Calculations on ordered In₀.₇₅Ga₀.₂₅Te₀.₂₅Se₀.₇₅ [Cm] with HSE06+D3(BJ) (remark: doubtful: it includes the strain energy of another functional's geometry) yield a total energy minus that of the Pm configuration in which 39% of pairs are unlike of 2.041 meV per atom.